Computed values

Crystal	Symmetry	Theory	Remark	Formation energy from the elements [eV atom⁻¹]
Cd2SbPTe6	Cm	PBE+D3(BJ)	-	-0.01
FeNi2	Cmcm	DFT (LDA)	doubtful: it includes the strain energy of another functional's geometry	0.01
Pb2TiVS6	Pmm2	DFT (LDA)	-	-0.81
GeGa2Te4	R-3m	r2SCAN+rVV10	doubtful: it includes the strain energy of another functional's geometry	-0.16
Hf2ZrSnO8	P-42m	DFT-PBEsol	doubtful: it includes the strain energy of another functional's geometry	-3.06
Pb3Si4Ge7	Cm	DFT-PBEsol	-	0.18
KScSn2O6	Pmm2	LAK	-	-2.32
TaNbP2	P3m1	PET-MAD-S 1.6 (machine-learned potential)	-	-0.19
FeCoNiAl	P4mm	SevenNet-l3i5 (machine-learned potential)	-	-0.35
Nd2Mn3FeGe4	P-4m2	DFT-PBE	-	-0.46
Sr2TaSnO6	P4/mmm	DFT-PBEsol	-	-2.63
KFeTi2O6	P4/mmm	DFT-PBE	-	-2.07